Computed values

Sn4S6TeSe (No. 8) was studied in optB86b-vdW (remark: doubtful: it includes the strain energy of another functional's geometry), where its E_mix (ref. Sn2S3Se and Sn2S3Te, both C2/m) equals 2.094 meV atom⁻¹.